Formula & Space group & System & lab value & Theory & Remark & Result \\
\hline
orthorhombic FeSe$_{2}$ & - & (101)-oriented surface, non-spin-polarized & - & r2SCAN+rVV10 & - & surface energy 1.04 J/m2 \\
Ir2BeAlSi & I4mm & - & - & a learned potential, on a structure that the potential relaxed and DFT didn't & - & volume of the MLFF-optimized structure without DFT optimization 12.30 Å³ per atom; MLIP formation energy (MLIP-relaxed structure, no DFT relaxation) -0.675 eV/atom; MLIP energy above competing phases (MLIP-relaxed structure, no DFT relaxation) 80 meV/atom \\
H|Ge1Si1|H at +0.4% strain with 16.5×10¹² holes per cm² & - & - & - & r²SCAN & - & Stark-effect gap shift ΔE$_{g}$ 20 meV \\
LaO$_{6}$SbTi & P312, #149 & H$_{\mathrm{i}}$ & - & the study of a defect (r2SCAN, against HSE06's band edges) & - & defect formation energy of the +1 hydrogen interstitial at the valence band edge with respect to gaseous H$_{2}$ -2.76 eV \\
AgLaTe$_{2}$ & P3m1, #156 & - & - & r2SCAN+rVV10 & - & magnetic moment per atom 0.00 Bohr magnetons per atom \\
Sb in a dilute Ag–Sb alloy at 440 °C and −1.5 GPa & - & - & - & GGA-PBEsol & positive pressure is hydrostatic tension & binding energy between a solute atom and a vacancy 0.231 eV; exchange barrier 0.525 eV; attempt frequency 2.10 THz \\
HfLi$_{2}$O$_{4}$Zn & P2/c, #13 & - & - & r²SCAN & - & magnetic moment per atom 0.00 Bohr magnetons per atom \\
B$_{2}$Ba$_{5}$N$_{4}$O$_{2}$ & I4/mmm, #139 & - & - & r²SCAN & - & average volume per atom 21.2 Å³ per atom \\
As$_{3}$Hf$_{2}$ScSe$_{6}$ & P$\bar{3}$1m, #162 & - & - & r²SCAN & - & energy relative to the most stable decomposition products 40 meV/atom; total DOS at the Fermi energy 0.19 per eV per atom \\
H$_{3}$InO$_{3}$ & Cc, #9 & - & H3InO3 (dzhalindite, Im-3): density = 4.37 g/cm³ & r²SCAN & - & D$_{calc}$ 4.50 g/cm^3 \\
Ge-doped Si(001) with +1.5% applied strain in Cl ambient (Δμ_Cl = −0.04 eV) & - & - & - & r²SCAN & - & surface energy γ 0.417 J/m2; distance in chemical potential to a phase boundary 0.97 eV; ΔE$_{seg}$ -0.0355 eV \\
BO$_{4}$V & P3, #143 & - & - & r²SCAN & - & r2SCAN electronic dielectric constant 2.68 \\
Cd2GeO4 & Cmcm & - & - & r2SCAN+rVV10 & - & theoretical smallest direct band-gap energy E$_{g}$,dir 1.70 eV \\
HfLu$_{2}$O$_{5}$ & Imm2, #44 & - & - & r²SCAN & - & heat of formation -3.78 eV/atom \\
Ni$_{3}$Sb$_{2}$Se$_{2}$ & P$\bar{3}$m1, #164 & - & - & r²SCAN & - & lowest Drude plasma frequency in any crystal direction 1.87 eV; largest principal plasma frequency 4.34 eV; rms group velocity of electrons at the Fermi energy 5.82 10⁵ m/s; ρλ product 22.1 10⁻¹⁶ Ω m²; ρλ along the best axis 16.3 10⁻¹⁶ Ω m²; resistivity scaling figure of merit ρ$_{0}$ × λ (worst axis) 76.5 10⁻¹⁶ Ω m² \\
B2 CsF & - & - & CsF (Fm-3m): density = 4.64 g/cm³ (single crystal), cohesive energy = 711 kJ/mol (heats of formation) & r²SCAN & - & D$_{calc}$ 5.25 g/cm^3; cohesive energy 3.56 eV/atom \\